[r2SCAN shifted to the HSE06 gap] AcHS (P63/mmc): energy at which direct absorption first reaches 1 per micrometre = 3.99 eV, calculated absorption onset energy minus bandgap = 0.59 eV, energy at which direct absorption first reaches 10 per micrometre = 4.35 eV, optical absorption coefficient for vertical transitions at a wavelength of 589 nm = 0.00 per μm, maximum theoretical PV efficiency for a 0.5-micrometer-thick absorber (direct absorption only) = 0.2 %
[r2SCAN+U shifted to the HSE06 gap] iron niobium oxide (FeNbO4) (Pnc2): energy at which direct absorption first reaches 1 per micrometre = 3.71 eV, calculated absorption onset energy minus bandgap = 0.09 eV, energy at which direct absorption first reaches 10 per micrometre = 3.96 eV, optical absorption coefficient for vertical transitions at a wavelength of 589 nm = 0.00 per μm, maximum theoretical PV efficiency for a 0.5-micrometer-thick absorber (direct absorption only) = 0.5 %
[r2SCAN+rVV10 shifted to the HSE06 gap] potassium promethium yttrium sulfide (K3PmY2S6) (C2/m) (remark: 4f levels left out): energy at which direct absorption first reaches 1 per micrometre = 3.86 eV, calculated absorption onset energy minus bandgap = 0.63 eV, energy at which direct absorption first reaches 10 per micrometre = 3.95 eV, optical absorption coefficient for vertical transitions at a wavelength of 589 nm = 0.00 per μm, maximum theoretical PV efficiency for a 0.5-micrometer-thick absorber (direct absorption only) = 0.2 %
[r2SCAN shifted to the HSE06 gap] Cu[B(OH)4]Cl (P4/n): energy at which direct absorption first reaches 1 per micrometre = 4.07 eV, calculated absorption onset energy minus bandgap = 0.04 eV, energy at which direct absorption first reaches 10 per micrometre = 4.77 eV, optical absorption coefficient for vertical transitions at a wavelength of 589 nm = 0.00 per μm, maximum theoretical PV efficiency for a 0.5-micrometer-thick absorber (direct absorption only) = 0.0 %
[r2SCAN shifted to the HSE06 gap] strontium oxide (SrO2) (I4/mmm): energy at which direct absorption first reaches 1 per micrometre = 5.28 eV, calculated absorption onset energy minus bandgap = 0.60 eV, energy at which direct absorption first reaches 10 per micrometre = 5.71 eV, optical absorption coefficient for vertical transitions at a wavelength of 589 nm = 0.00 per μm, maximum theoretical PV efficiency for a 0.5-micrometer-thick absorber (direct absorption only) = 0.0 %
[r2SCAN+rVV10 shifted to the HSE06 gap] C19H13ClO2 (P21): energy at which direct absorption first reaches 1 per micrometre = 3.48 eV, calculated absorption onset energy minus bandgap = 0.06 eV, energy at which direct absorption first reaches 10 per micrometre = 3.49 eV, optical absorption coefficient for vertical transitions at a wavelength of 589 nm = 0.00 per μm, maximum theoretical PV efficiency for a 0.5-micrometer-thick absorber (direct absorption only) = 1.3 %
[r2SCAN shifted to the HSE06 gap] Sr6YGa(BO3)6 (R-3): energy at which direct absorption first reaches 1 per micrometre = 7.18 eV, calculated absorption onset energy minus bandgap = 0.65 eV, energy at which direct absorption first reaches 10 per micrometre = 7.57 eV, optical absorption coefficient for vertical transitions at a wavelength of 589 nm = 0.00 per μm, maximum theoretical PV efficiency for a 0.5-micrometer-thick absorber (direct absorption only) = 0.0 %
[r2SCAN shifted to the HSE06 gap] DyCu(TeO3)2Cl (P21/c) (remark: 4f levels left out): energy at which direct absorption first reaches 1 per micrometre = 3.89 eV, calculated absorption onset energy minus bandgap = 0.04 eV, energy at which direct absorption first reaches 10 per micrometre = 3.94 eV, optical absorption coefficient for vertical transitions at a wavelength of 589 nm = 0.00 per μm, maximum theoretical PV efficiency for a 0.5-micrometer-thick absorber (direct absorption only) = 0.1 %
[r2SCAN shifted to the HSE06 gap] BaTa2O3(PO4)2 (R-3m): energy at which direct absorption first reaches 1 per micrometre = 4.58 eV, calculated absorption onset energy minus bandgap = 0.23 eV, energy at which direct absorption first reaches 10 per micrometre = 5.13 eV, optical absorption coefficient for vertical transitions at a wavelength of 589 nm = 0.00 per μm, maximum theoretical PV efficiency for a 0.5-micrometer-thick absorber (direct absorption only) = 0.0 %
[r2SCAN shifted to the HSE06 gap] yttrium copper gold oxide (Y2CuAuO4) (P-6m2): energy at which direct absorption first reaches 1 per micrometre = 3.78 eV, calculated absorption onset energy minus bandgap = 0.09 eV, energy at which direct absorption first reaches 10 per micrometre = 4.02 eV, optical absorption coefficient for vertical transitions at a wavelength of 589 nm = 0.00 per μm, maximum theoretical PV efficiency for a 0.5-micrometer-thick absorber (direct absorption only) = 0.3 %
[r2SCAN+rVV10 shifted to the HSE06 gap] rubidium silver neodymium chloride (RbAgNdCl5) (C2/c) (remark: 4f levels left out): energy at which direct absorption first reaches 1 per micrometre = 4.99 eV, calculated absorption onset energy minus bandgap = 0.21 eV, energy at which direct absorption first reaches 10 per micrometre = 5.33 eV, optical absorption coefficient for vertical transitions at a wavelength of 589 nm = 0.00 per μm, maximum theoretical PV efficiency for a 0.5-micrometer-thick absorber (direct absorption only) = 0.0 %
[r2SCAN shifted to the HSE06 gap] RbAcNb2O7 (P4/mmm): energy at which direct absorption first reaches 1 per micrometre = 4.36 eV, calculated absorption onset energy minus bandgap = 1.26 eV, energy at which direct absorption first reaches 10 per micrometre = 5.13 eV, optical absorption coefficient for vertical transitions at a wavelength of 589 nm = 0.00 per μm, maximum theoretical PV efficiency for a 0.5-micrometer-thick absorber (direct absorption only) = 0.4 %
[r2SCAN shifted to the HSE06 gap] RbBF4 (Cmcm): energy at which direct absorption first reaches 1 per micrometre = 10.56 eV, calculated absorption onset energy minus bandgap = 0.79 eV, energy at which direct absorption first reaches 10 per micrometre = 11.09 eV, optical absorption coefficient for vertical transitions at a wavelength of 589 nm = 0.00 per μm, maximum theoretical PV efficiency for a 0.5-micrometer-thick absorber (direct absorption only) = 0.0 %
[r2SCAN+U shifted to the HSE06 gap] Na2CoAuO4 (Amm2): energy at which direct absorption first reaches 1 per micrometre = 3.85 eV, calculated absorption onset energy minus bandgap = 0.32 eV, energy at which direct absorption first reaches 10 per micrometre = 4.09 eV, optical absorption coefficient for vertical transitions at a wavelength of 589 nm = 0.00 per μm, maximum theoretical PV efficiency for a 0.5-micrometer-thick absorber (direct absorption only) = 0.3 %
[r2SCAN+rVV10 shifted to the HSE06 gap] sodium promethium chloride (Na3PmCl6) (R3) (remark: 4f levels left out): energy at which direct absorption first reaches 1 per micrometre = 6.61 eV, calculated absorption onset energy minus bandgap = 0.08 eV, energy at which direct absorption first reaches 10 per micrometre = 6.71 eV, optical absorption coefficient for vertical transitions at a wavelength of 589 nm = 0.00 per μm, maximum theoretical PV efficiency for a 0.5-micrometer-thick absorber (direct absorption only) = 0.0 %
[r2SCAN+rVV10 shifted to the HSE06 gap] rubidium potassium lithium bromide (Rb4K3LiBr8) (R-3m): energy at which direct absorption first reaches 1 per micrometre = 5.45 eV, calculated absorption onset energy minus bandgap = 0.02 eV, energy at which direct absorption first reaches 10 per micrometre = 6.24 eV, optical absorption coefficient for vertical transitions at a wavelength of 589 nm = 0.00 per μm, maximum theoretical PV efficiency for a 0.5-micrometer-thick absorber (direct absorption only) = 0.0 %